{"formula": "BiCaLiPt", "sg": "#216", "xc": "r2SCAN", "E_f [eV/atom]": -0.73}